First-principles data

NiRh3 [P63/mmc], (10-10) surface
functional: r2SCAN meta-GGA
surface energy σ: 2.20 J m⁻²

KNbS5 (10-1) surface [P21/c]
functional: r2SCAN meta-GGA
surface energy σ: 0.16 J m⁻²

BaSnI4 [P2/c], (11-1) surface
functional: r2SCAN meta-GGA
surface energy σ: 0.10 J m⁻²

HgTl5Te2 (001) surface [I4/mcm]
functional: r2SCAN meta-GGA
surface energy σ: 0.15 J m⁻²

CaGa2Sb2O7 (0001) surface [R32]
functional: r2SCAN meta-GGA
surface energy σ: 0.74 J m⁻²

ZrGeTe3 [Pnma], (101) surface
functional: r2SCAN meta-GGA
surface energy σ: 0.08 J m⁻²

CuGa2AsS2 (116) surface [I-4m2]
functional: r2SCAN meta-GGA
surface energy σ: 0.54 J m⁻²

Nb4GaC2 [Cmcm], (130) surface
functional: r2SCAN meta-GGA
surface energy σ: 2.08 J m⁻²

Sc3Cu4Si4 (011) surface [Immm]
functional: DFT (PBEsol)
surface energy σ: 1.89 J m⁻²

Ag2GaTe3 (22-1) surface [Cc]
functional: r2SCAN+rVV10
surface energy σ: 0.43 J m⁻²

L12 NiPt3 (211) surface [Pm-3m]
functional: r2SCAN meta-GGA
surface energy σ: 1.99 J m⁻²

TaSbO4 (1-10) surface [P-1]
functional: r2SCAN meta-GGA
surface energy σ: 0.65 J m⁻²

Hf4Zr3N8 (001) surface [C2/m]
functional: r2SCAN meta-GGA
surface energy σ: 1.56 J m⁻²

Cu2MgGeSe4 (010) surface [Pmn21]
functional: r2SCAN meta-GGA
surface energy σ: 0.21 J m⁻²

TbScTe (111) surface [P4/nmm]
functional: DFT (PBEsol)
surface energy σ: 1.05 J m⁻²

InAl7As8 (110) surface [F-43m]
functional: r2SCAN meta-GGA
surface energy σ: 0.81 J m⁻²